DFT results

With r2SCAN meta-GGA, we obtain for hexagonal MgMoN$_{2}$ (space group P6$_{3}$/mmc) a density of 6.38 g/cm³, an energy above competing phases of -217 meV/atom and a cohesive energy of 5.30 eV/atom.